First-principles data

HSE06 run on zinc-blende InP in F-43m, cubic, Rh-for-In substitution (RhIn), lowest-energy configuration for each charge state (remark: the spin is unsure) finished: relaxation volume in charge state 0 = -16.3 Å3, biaxial strain coefficient of the defect formation energy ((001) plane, tensile positive), lowest value over all orientations, charge state 0 = -2 meV/%, maximum dE_f/dε over defect orientations for biaxial tensile strain in the (001) plane, charge state 0 = 100 meV/%, strain sensitivity of the defect formation energy under [110] uniaxial tensile stress, signed minimum over orientations (q = 0) = -1 meV/%, strain derivative of the defect formation energy for uniaxial stress along [110] (tensile strain positive), charge state 0, maximum over defect orientations = 49 meV/%